Simulation summary

1. corundum (alumina), La_{Al}–Hf_{Al} center, lowest-energy configuration for each charge state: DD-r²SCAN (remark: not checked against measurements) lowest principal value of the elastic dipole tensor for q = +1, EF = E_VBM (positive = expansive) 40.7 eV, second-largest principal value of the elastic dipole tensor Pij at q = +1 with the Fermi level at the valence band edge (positive sign for expansion) 53.7 eV, P1 in the +1 charge state for EF = Ev (elastic dipole principal values ordered P1 ≥ P2 ≥ P3, positive for dilatation of the crystal) 53.7 eV